Calculated properties

Task: estimate the DFT-r2SCAN result for Si-site Cu at an a-type TED in SiC (P6_3mc, hexagonal) (polytype 4H, 1/3⟨11-20⟩(1-100) slip system, ξ = [0001], minimum-energy core among those found, linear defect density of 1 per 10.1 Å) (remark: this method missed its lab check in Si; may not be converged with the cell's size; a better reconstructed core would probably bind less).
Answer: defect–dislocation binding energy at EF = EV + 0.69 eV, positive for attraction 2.82 eV and defect–dislocation binding energy at EF = EV + 1.38 eV, positive for attraction 2.93 eV

Q: What does DFT-r2SCAN give for Cu substituting for Ga at the Ga core of a 30° Shockley partial in GaP (F-43m, cubic) (Burgers vector 1/6⟨112⟩, line along ⟨110⟩, glide plane (111), core structure: glide set, with its core atoms paired along the line, one defect per 15.4 Å of line) (remark: this method missed its lab check in Si)?
A: The defect–dislocation binding energy at EF = EV + 0.42 eV, positive for attraction is 1.43 eV and the defect–dislocation binding energy at EF = EV + 1.47 eV, positive for attraction is -0.12 eV.

Task: estimate the r2SCAN on PBEsol geometries result for interstitial H at the 1/2⟨110⟩ 60° dislocation in Pt (Fm-3m) (Burgers vector 1/2⟨110⟩, line along ⟨110⟩, glide plane (111), one defect per 8.3 Å of line) (remark: this method missed its lab check in other metals).
Answer: segregation energy to the dislocation, sign chosen so that positive means attraction 0.63 eV

Q: What does HSE06 on r2SCAN geometries give for Mn on In's site at the P core of the 90° Shockley partial in InP (F-43m) (Burgers vector 1/6⟨112⟩, line along ⟨110⟩, glide plane (111), core structure: glide set, with the double-period reconstruction, one defect per 16.7 Å of line) (remark: the same calculation in r2SCAN missed its lab check in Si; includes the potential of a charged line, which depends on the cell)?
A: The defect–dislocation interaction energy at defect charge q = -1, with attraction counted as positive is 0.59 eV.

Q: What does HSE06 on r2SCAN geometries give for interstitial As at the perfect 60° dislocation in Si (Fd-3m, cubic) (Burgers vector 1/2⟨110⟩, line along ⟨110⟩, glide plane (111), core structure: glide set, with a 5/7 ring and its core atoms paired along the line, one defect per 15.4 Å of line) (remark: the same calculation in r2SCAN missed its lab check)?
A: The defect–dislocation binding energy at EF = EV + 0.23 eV, positive for attraction is 2.72 eV and the defect–dislocation binding energy at EF = EV + 0.73 eV, positive for attraction is 2.83 eV.

Task: estimate the RPBE on PBEsol geometries result for scandium replacing gold at the 60-degree (1/2)⟨110⟩ dislocation in Au (Fm-3m, cubic) (Burgers vector b = 1/2⟨110⟩, ξ = ⟨110⟩, glide on (111), linear defect density of 1 per 8.7 Å) (remark: the same calculation in r2SCAN missed its lab check in other metals).
Answer: segregation energy to the dislocation, sign chosen so that positive means attraction -0.01 eV

Task: estimate the RPBE on PBEsol geometries result for Mg_W at the 71° mixed 1/2⟨111⟩ dislocation in W (Im-3m, cubic) (Burgers vector b = 1/2⟨111⟩, ξ = ⟨111⟩, glide on (110), linear defect density of 1 per 8.2 Å) (remark: the same calculation in r2SCAN missed its lab check).
Answer: segregation energy to the dislocation, sign chosen so that positive means attraction 0.62 eV

Task: estimate the DFT-r2SCAN result for Li interstitial at a perfect basal screw dislocation in GaN (P6_3mc, hexagonal) (Burgers vector 1/3⟨11-20⟩, line along ⟨11-20⟩, core structure: shuffle set, in the middle of a six-membered ring, one defect per 12.7 Å of line) (remark: this method missed its lab check in Si).
Answer: defect–dislocation binding energy at EF = EV + 0.16 eV, positive for attraction 0.19 eV and defect–dislocation binding energy at EF = EV + 2.15 eV, positive for attraction 0.96 eV

Q: What does r2SCAN on PBEsol geometries give for Ta-site Nb impurity at the screw dislocation (b = 1/2⟨111⟩) in Ta (Im-3m, cubic) (b = 1/2⟨111⟩, line direction ⟨111⟩, defect spacing of 8.5 Å along the line) (remark: this method missed its lab check; only the best place tried, as it's hardly bound or is repelled)?
A: The segregation energy to the dislocation, sign chosen so that positive means attraction is 0.02 eV.

Task: estimate the dielectric-dependent r2SCAN hybrid on r2SCAN geometries result for Te on As's site at the Ga core of the Frank partial of vacancy type in GaAs (F-43m) (Burgers vector 1/3⟨111⟩, line along ⟨110⟩, fault plane (111), lowest core structure found, one defect per 16.0 Å of line) (remark: the same calculation in r2SCAN missed its lab check in Si; includes the potential of a charged line, which depends on the cell).
Answer: defect–dislocation interaction energy at defect charge q = +1, with attraction counted as positive 0.41 eV

Q: What does HSE06 on r2SCAN geometries give for Zn substituting for Al at the Al core of a 90° Shockley partial in AlAs (F-43m, cubic) (Burgers vector 1/6⟨112⟩, line along ⟨110⟩, glide plane (111), core structure: glide set, with the double-period reconstruction, one defect per 16.1 Å of line) (remark: the same calculation in r2SCAN missed its lab check in Si; includes the potential of a charged line, which depends on the cell)?
A: The binding energy to the dislocation (positive = attractive) for a mid-gap Fermi level, charge state +1 at the core and -1 in the bulk is 0.86 eV and the defect–dislocation interaction energy at defect charge q = -1, with attraction counted as positive is -0.09 eV.

Task: estimate the HSE06 on r2SCAN geometries result for Li interstitial at the B-core 90° Shockley partial dislocation in BAs (F-43m, cubic) (Burgers vector 1/6⟨112⟩, line along ⟨110⟩, glide plane (111), core structure: glide set, with the double-period reconstruction, one defect per 13.5 Å of line) (remark: the same calculation in r2SCAN missed its lab check in Si; includes the potential of a charged line, which depends on the cell).
Answer: defect–dislocation interaction energy at defect charge q = +1, with attraction counted as positive 1.03 eV

Task: estimate the DFT-r2SCAN result for Ga substituting for Al at the Al core of a 90° Shockley partial in AlSb (F-43m, cubic) (Burgers vector 1/6⟨112⟩, line along ⟨110⟩, glide plane (111), core structure: glide set, with the double-period reconstruction, one defect per 17.5 Å of line) (remark: this method missed its lab check in Si).
Answer: defect–dislocation interaction energy at defect charge q = 0, with attraction counted as positive 0.23 eV

Q: What does HSE06 on r2SCAN geometries give for S_N at the perfect basal screw dislocation in AlN (P6_3mc, hexagonal) (Burgers vector 1/3⟨11-20⟩, line along ⟨11-20⟩, core structure: shuffle set, in the middle of a six-membered ring, one defect per 12.4 Å of line) (remark: the same calculation in r2SCAN missed its lab check in Si)?
A: The defect–dislocation binding energy at EF = EV + 0.27 eV, positive for attraction is 1.23 eV and the defect–dislocation binding energy at EF = EV + 5.28 eV, positive for attraction is 2.68 eV.

Task: estimate the HSE06 on r2SCAN geometries result for Be interstitial at the Sb-core 90° Shockley partial dislocation in GaSb (F-43m, cubic) (Burgers vector 1/6⟨112⟩, line along ⟨110⟩, glide plane (111), core structure: glide set, with the double-period reconstruction, one defect per 17.3 Å of line) (remark: the same calculation in r2SCAN missed its lab check in Si; the core shifts or is rebuilt, so it depends on the defects' spacing; includes the potential of a charged line, which depends on the cell; an electronic state is unsure).
Answer: binding energy to the dislocation (positive = attractive) for a mid-gap Fermi level, charge state -2 at the core and 0 in the bulk 1.18 eV

Q: What does DFT-r2SCAN give for Al on Cd's site at the Cd core of the Frank partial of interstitial type in CdTe (F-43m, cubic) (b = 1/3⟨111⟩, line direction ⟨110⟩, stacking fault on (111), lowest-energy core structure found, one defect per 18.5 Å of dislocation line) (remark: this method missed its lab check in Si; includes the potential of a charged line, which depends on the cell)?
A: The defect–dislocation binding energy at EF = EV + 0.67 eV, positive for attraction is 0.54 eV and the defect–dislocation binding energy at EF = EV + 1.15 eV, positive for attraction is 0.54 eV.